Computed values

[r²SCAN] MgNi2Ga2 [P4/mbm]: absorption of a small sphere in water (400 to 700 nm) = 18 μm²/μm³, absorption of a small sphere in water (700 to 1350 nm) = 5.6 μm²/μm³
[r2SCAN+rVV10 shifted to the HSE06 gap] C32H34N4O2 [P-1]: refractive index at 589 nm (at 46° from c) = 1.52, refractive index at 589 nm (at 20° from b) = 1.73, refractive index at 589 nm (at 40° from a) = 3.03
[r2SCAN+rVV10 shifted to the HSE06 gap] Cs2OsS4 [P21/m]: computed onset above band gap = 0.03 eV, onset of direct absorption at 10 per μm = 1.60 eV, direct absorption at 589 nm = 13 per μm, efficiency of an ideal solar cell 0.5 μm thick by direct absorption = 31.5 %
[r²SCAN] Ta5FeRu4 [P4/mmm]: nearest neighbours (Ta–Fe) = 2.65 Å, nearest neighbours (Ta–Ru) = 2.66 Å
[r²SCAN] NbMn2Pt9 [P4/mmm]: states at the Fermi level = 0.71 per eV per atom
[r²SCAN] HfPd5P [P4/mmm]: mean Bader charge (Hf) = 1.87 e, mean Bader charge (Pd) = -0.36 e, mean Bader charge (P) = -0.07 e
[r2SCAN shifted to the HSE06 gap] AcScMoO6 [P312]: onset of direct absorption at 1 per μm = 4.20 eV, computed onset above band gap = 0.33 eV, onset of direct absorption at 10 per μm = 4.43 eV, direct absorption at 589 nm = 0.00 per μm, efficiency of an ideal solar cell 0.5 μm thick by direct absorption = 0.0 %
[r2SCAN+rVV10] C4H16B2N2 [P-1]: formation energy = -0.22 eV/atom